DFT results

Calculations on the (101) surface of Hf2Ti3Ge4 (space group Pnma) with DFT-r2SCAN yield a surface energy of 1.87 J/m^2.

Calculations on a (1 1 0)-oriented surface of Na15Pb4 (space group I-43d) with DFT-r2SCAN yield a surface energy of 0.31 J/m^2.

With RPBE, we obtain for a (1 1 2)-oriented surface of FeCo6Al5 (space group Cmmm) a surface energy of 2.23 J/m^2.

With r²SCAN+rVV10, we obtain for a (0 0 1)-oriented surface of Hg2SiTe4 (space group I-4) a surface energy of 0.33 J/m^2.

Calculations on a (1 1 0)-oriented surface of B2 ScIr (space group Pm-3m) with DFT-PBEsol yield a surface energy of 2.10 J/m^2.

With r²SCAN+rVV10, we obtain for a (1 0 0)-oriented surface of Cd5SeS4 (space group Cmc21) a surface energy of 0.50 J/m^2.

Calculations on a (0 1 0)-oriented surface of Hf2Zr3N4 (space group C2/m) with DFT-r2SCAN yield a surface energy of 1.61 J/m^2.

With DFT (LDA), we obtain for a (1 1 1)-oriented surface of Sc3HfSi8 (space group Pmm2) a surface energy of 1.73 J/m^2.

With RPBE, we obtain for the (105) surface of NaSn2S3 (space group Immm) a surface energy of 0.11 J/m^2.

Calculations on a (2 1 1)-oriented surface of Be2SnGeP4 (space group I-4) with r²SCAN+rVV10 (remark: may be polar) yield a surface energy of 1.31 J/m^2.

With DFT-r2SCAN, we obtain for a (3 3 1)-oriented surface of PdCdSb (space group F-43m) a surface energy of 0.79 J/m^2.

With DFT-r2SCAN, we obtain for a (2 1 0)-oriented surface of In2SbSe (space group P4/mmm) a surface energy of 0.37 J/m^2.

Calculations on a (0 0 1)-oriented surface of CePd7Au4 (space group P-1) with DFT-r2SCAN yield a surface energy of 1.00 J/m^2.

With DFT-r2SCAN, we obtain for a (2 1 1)-oriented surface of YMnAl (space group Imma) a surface energy of 1.43 J/m^2.

Calculations on the (010) surface of Pb2Se5 (space group P1) with r²SCAN+rVV10 (remark: may be polar) yield a surface energy of 0.39 J/m^2.

Calculations on the (010) surface of La5IrAu2 (space group Pbam) with r²SCAN+rVV10 (remark: perhaps lowered by a distortion) yield a surface energy of 0.85 J/m^2.